Crystal	Symmetry	System	Method	Result
InGa3AlP3As2	C222	-	r2SCAN	me* 0.12 mₑ
Zr2ZnN	R-3m	Sn substituting for Zr, 1 in 14	HSE12s	density of states within about 0.4 eV of the Fermi energy 0.376 states/eV per atom
CuAl2Se3I	Cm	(010) surface, 7.8 Å film	r2SCAN	electron affinity (EA) 4.11 eV
monoclinic barium orthotitanate	-	Sr at the Ba position (6-fold site), 1 out of 8	SevenNet-l3i5 (machine-learned potential)	ΔE_sub 0.04 eV